Simulation summary

C14H14AgN5O3 [P2/c, No. 13] by r2SCAN+rVV10 => first-neighbor distance r(C–H) 1.08 Å, first-neighbor distance r(O–N) 1.24 Å, first-neighbor distance r(C–N) 1.30 Å, NN C–C separation 1.38 Å, first-neighbor distance r(Ag–N) 2.16 Å